compound	space group	system	theory	volume [Å³ per atom]
WMoS4	R3m	-1.2% biaxial strain in the (0001) plane	MACE-MPA-0+D3(BJ) (machine-learned potential)	17.3
Pt₂Si₃C₃Sn₂	No. 156	-2.4% equibiaxial strain in (112̄0)	rVV10	15.1